We ran AM05 on Sr5Ca3Ru2N8 (space group P1) (remark: doubtful: it includes the strain energy of another functional's geometry) and found that its mixing energy relative to Ca₄RuN₄ and Sr₄RuN₄ in the P-1 structure is 2.968 meV per atom.
We ran PBEsol on triclinic strontium calcium ruthenium nitride Sr₃CaRuN₄ (space group P1, No. 1) (remark: doubtful: the cell and its end members may not have kept one structure) and found that its mixing energy relative to Ca₄RuN₄ and Sr₄RuN₄ in the P-1 structure is 11.38 meV per atom.